Calculated properties

r²SCAN predicts that V4Fe2N [Fd-3m] has a bulk modulus B of 199 GPa.
r2SCAN+rVV10 shifted to the HSE06 gap gives ZnBeTe2 [I-42d] a no(589 nm) of 2.89 and a n (E ∥ c, λ = 589 nm) of 2.85.